Computed values

Formula  Space group  System  Method  Average volume per atom [Å³/atom]
SrPbRu2O6  I-42m  -  SevenNet-l3i5 (machine-learned potential)  12.6
ordered PbS0.5Se0.5  R3m  -  PBE  38.6
ordered Hf0.25Zr0.75Si2  Amm2  -  PET-OMAD-S (machine-learned potential)  16.2
Sn3ZnO4  P4mm  at a pressure of 1 GPa  LDA  16.0